First-principles data

Q: What does r2SCAN give for GePdS₃ (C2/m)?
A: The high-frequency dielectric constant is 7.17.

Q: What does r2SCAN+rVV10 give for ordered Mg₃.₅Cd₀.₅Ta₂O₉ (P3)?
A: The V/N is 10.9 Å³ per atom.

Task: estimate the PBEsol result for hafnium titanium hydride (HfTiH₃) (Cmme).
Answer: ΔEf -0.52 eV atom⁻¹

Task: estimate the DD-r2SCANH with spin-orbit coupling result for silver copper bromide (Ag₃CuBr₄) (P4̄3m).
Answer: calculated bandgap energy 2.72 eV

Task: estimate the r2SCAN result for AsO₈PSb₂ (P2₁/m).
Answer: calculated density 4.53 g/cm³, energy above the convex hull of competing phases 15 meV atom⁻¹ and cohesive energy of the solid 4.53 eV atom⁻¹

Task: estimate the r2SCAN result for sodium tantalum oxide (Na₃TaO₄) (C2/m).
Answer: energy above the convex hull of competing phases 40 meV atom⁻¹

Task: estimate the HSE06 result for lithium beryllium antimonide (LiBeSb) (R3m).
Answer: calculated bandgap energy 1.45 eV

Task: estimate the r2SCAN result for mercury platinum oxide (Hg₂Pt₃O₈) (R3̄m).
Answer: calculated density 10.63 g/cm³, energy above the convex hull of competing phases -3 meV atom⁻¹ and cohesive energy of the solid 3.70 eV atom⁻¹

Task: estimate the r2SCAN result for BiF₆OTa (P2₁/m).
Answer: calculated density 6.77 g/cm³ and cohesive energy of the solid 5.07 eV atom⁻¹

Q: What does r2SCAN give for B₃GeLi₃O₁₂Ti₂ (I4̄)?
A: The calculated density is 3.12 g/cm³, the energy above the convex hull of competing phases is 55 meV atom⁻¹ and the cohesive energy of the solid is 5.99 eV atom⁻¹.

Experiment gives SnWO4 (Pnna) a band gap of 1.7 eV (α, orthorhombic).
Q: What does HSE06 give for SnWO4 (Pnna)?
A: The calculated bandgap energy is 2.10 eV.

Task: estimate the r2SCAN result for Cl₂NbS₂ (C2/m).
Answer: highest hole effective mass in any crystal direction 13.38 m_e, energy separation between the highest and second-highest valence bands at the VBM k-point 1.12 eV, minimum energy separation to the next conduction band for states near the CBM 0.42 eV, minimum splitting between the top two valence bands near the VBM 0.83 eV, splitting between the spin-up and spin-down conduction band minima 0.00 eV and abs(Ev↑ − Ev↓) 0.00 eV